First-principles data

| Formula | Space group | Case | Method | Remark | Result |
|---|---|---|---|---|---|
| BaPtZn | P6̄m2, no. 187 | (112̄0) surface, slab thickness = 8.8 Å | HSE | doubtful | D(E) averaged from about 0.2 eV below to about 0.2 eV above EF 0.387 states/eV per atom |
| Ta₂PdSe₆ | C2/m, no. 12 | Hf replacing Ta (Hf_Ta), site fraction 1/6 | BEEF-vdW | - | D(E) averaged from about 0.4 eV below to about 0.4 eV above EF 0.250 states/eV per atom |
| InPd₄Bi₂Sb | Imm2, no. 44 | - | N12 | - | volume 21.1 A^3/atom |
| Ta₂Ru | P4/mmm, no. 123 | - | r²SCAN | - | volume 16.5 A^3/atom |
| Ti5Nb5Mo2 | C2/m | - | BLYP | - | D(E) averaged from about 0.4 eV below to about 0.4 eV above EF 1.476 states/eV per atom |
| Fe₅Pt₂PdNi₂ | Pmmm, no. 47 | - | EAM (force field) | - | lowest zone-centre optic mode frequency (negative when imaginary) 35.56 1/cm |
| In₂Ga₂Al₃N₇ | Cm, no. 8 | Mg replacing Al (Mg_Al) (site 3 of 3), site fraction 1/6 | TASK | doubtful: the moment doesn't fit the electron count, so bands are partly filled on this k-mesh | total magnetic moment per cell 0.813 μ_B; largest atomic spin magnetic moment 0.126 μ_B |
| Ru₄Ir₅Co₃ | P3m1, no. 156 | Cu replacing Ru (Cu_Ru) (site 1 of 4), 25% Cu substitution | optB88-vdW | - | D(E) averaged from about 0.4 eV below to about 0.4 eV above EF 1.098 states/eV per atom; degree of spin polarisation around EF -4.54 %; total magnetic moment per cell 4.248 μ_B; largest atomic spin magnetic moment 1.286 μ_B |
| KTl | P63/mmc | - | PET-OMat-S (machine-learned potential) | - | volume 41.8 A^3/atom |
| LuO₂ | C2/m, no. 12 | Ti replacing Lu (Ti_Lu), site fraction 1/8 | GGA-PBEsol | - | substitution energy E_sub 2.17 eV |
| TiNbTa8Mo2 | P-1 | - | HSE | - | calculated band gap 0.00 eV |
| Sr₂Au₃Ga | Pmm2, no. 25 | Zn replacing Ga (Zn_Ga), site fraction 1/4 | GGA-PBEsol | - | D(E) averaged from about 0.4 eV below to about 0.4 eV above EF 0.509 states/eV per atom |
| Zr₅CN₄ | Immm, no. 71 | - | PET-OMAD-S (machine-learned potential) | - | lowest zone-centre optic mode frequency (negative when imaginary) 129.6 1/cm |
| Cr2As | P4/nmm | (100) surface, 7.0 Å film | DFT-LDA | - | calculated band gap 0.00 eV |
| HfTaFe₄ | F4̄3m, no. 216 | Zn replacing Fe (Zn_Fe), site fraction 1/16 | HSE | - | D(E) averaged from about 0.4 eV below to about 0.4 eV above EF 0.482 states/eV per atom; degree of spin polarisation around EF 19.20 %; largest atomic spin magnetic moment 2.935 μ_B |
| HfTiGe₂O₈ | Pmmm, no. 47 | N replacing O (N_O) (next to 2 Ge and 1 Ti), site fraction 1/32 | HSE | - | calculated largest gap near EF 3.030 eV; calculated gap between the highest occupied and lowest unoccupied levels 3.030 eV; total magnetic moment per cell 1 μ_B; largest atomic spin magnetic moment 0.750 μ_B |
| MgScIr4Ga2 | P4/mmm | Sn substituting for Ga (site 2 of 2), 12.5% Sn | r²SCAN | - | a 4.363 angstrom; cell parameter along the c axis 6.180 angstrom; ⟨d⟩ from the doped site to its 8 NNs 2.732 angstrom; change in average atomic volume 1.302 % |
| Li₂NiO₂ | - | (0001)-oriented film, thickness: approx. 10 Å | HSE12 | - | EA 0.76 eV |
| HfAuN | R3̄m, no. 166 | (101̄1) surface, slab thickness = 12.1 Å | HISS | doubtful: the cells may differ in a second way, such as a distortion that only some of them made, so their differences needn't come from the stated change | calculated minimum vertical band gap 0.677 eV |
| Ba₂ZnBi₂ | C2/c, no. 15 | Hg replacing Zn (Hg_Zn), site fraction 1/6 | GGA-PBEsol | - | substitution energy E_sub 0.08 eV |
| VPd | - | (001)-oriented film, thickness: approx. 12 Å | HSE03 | - | work function φ 4.93 eV |
| CaMgAu4In2 | R-3m | (11-20) surface, 7.1 Å film | PET-OMat-S (machine-learned potential) | - | surface energy per unit area 0.60 J/m² |
| CdZn₃Te₄ | P1, no. 1 | Ga replacing Cd (Ga_Cd), site fraction 1/4 | PET-OMat-S+D3(BJ) (machine-learned potential) | - | substitution energy E_sub 0.55 eV |
| VFe₂Pt₉ | P4/mmm, no. 123 | - | GGA-PBEsol | - | D(E) averaged from about 0.4 eV below to about 0.4 eV above EF 1.100 states/eV per atom; degree of spin polarisation around EF -21.26 %; largest atomic spin magnetic moment 3.341 μ_B |